Simulation summary

We ran optB88-vdW on the Sr5N2S2(010) surface (C2/m) (9.7 Å slab) and found that its E_vac − E_CBM is 2.52 eV. We ran r2SCAN+SOC on the ordered CdS0.5Se0.5(110) surface (I41/amd) (3.9 Å slab) and found that its E_vac − E_CBM is 4.17 eV. When the ordered Ga0.6Al0.4P0.8Sb0.2(11-20) surface (R3m) (5.9 Å slab) is calculated with DFT-PBEsol, the E_vac − E_CBM is 5.04 eV. When the ordered CdSn0.5Ge0.5P2(100) surface (I-4) (8.7 Å slab) is calculated with DFT-r2SCAN, the E_vac − E_CBM is 4.16 eV. When the MgBe2N2(10-11) surface (P-3m1) (13.6 Å slab) is calculated with DFT-HSE06, the E_vac − E_CBM is 0.92 eV. We ran optB88-vdW on the LiSeAsS(010) surface (Cm) (10.6 Å slab) and found that its E_vac − E_CBM is 4.29 eV. When the ordered AlAs0.6Sb0.4(010) surface (Imm2) (10.4 Å slab) is calculated with optPBE-vdW, the E_vac − E_CBM is 4.55 eV. When a (001) film of CaTiF6 (about 8 Å thick, with H for the outermost F) is calculated with DFT-PBEsol, the E_vac − E_CBM is 4.32 eV. When the (11-20) surface of YSeF (P63/mmc) (9.9 Å film) is calculated with DFT (LDA), the E_vac − E_CBM is 4.55 eV. When the NaBeP(11-20) surface (P-6m2) (20.1 Å slab) is calculated with SCAN, the E_vac − E_CBM is 3.28 eV. We ran DFT-PBEsol on the LaSeO3F(001) surface (P21/m) (20.1 Å slab) and found that its E_vac − E_CBM is 1.54 eV. When the NaNiO6I(11-20) surface (P312) (7.4 Å slab) is calculated with DFT-PBEsol, the E_vac − E_CBM is 6.32 eV. We ran DFT-PBEsol on the BaNCOI(001) surface (Pnma) (5.9 Å slab) and found that its E_vac − E_CBM is 2.10 eV. When a sheet of WMoS3Te (Cm) (2 layers) is calculated with rev-vdW-DF2 (remark: doubtful), the E_vac − E_CBM is 5.67 eV. We ran PBEsol+D3(BJ) on the (001) surface of NaCdAs (Pnma) (8.0 Å film) and found that its E_vac − E_CBM is 3.02 eV. We ran WC on the Cs2Al2P2S(010) surface (C2/m) (4.0 Å slab) and found that its E_vac − E_CBM is 1.66 eV.